* Ti₃W (space group Immm): vdW-DF-C09 near-Fermi-level density of states (DOS, window half-width ≈ 0.2 eV) 1.462 states/eV per atom, average band velocity magnitude at E_F 2.696 10⁵ m/s